Compound & Symmetry & Case & Functional & Result \\
\hline
monoclinic In₄Al₂NP₅ & Pm, #6 & neutral Al antisite on the P site (Al_P) (site 1 of 5), 24-atom simulation cell & r²SCAN & mean outward shift of the defect site's first shell of neighbours 0.148 Å; largest shift of a host atom 0.194 Å \\
tetragonal Na₂AgAsS₄ & I-4, #82 & (1 0 0) face, film 7.0 angstroms in thickness & HSE & calculated smallest direct gap 3.021 eV \\